Simulation summary

Formula & Space group & System & Functional & Magnetic moment [μB per atom] \\
\hline
FrKMnF$_5$ & Pmmm, #47 & applied [001]–[100] shear of +1.8% & DFT (PBEsol) & 0.00 \\